DFT results

1. ZnIn2SeS3 [P2/m]: r²SCAN+rVV10 energy of formation -0.80 eV/atom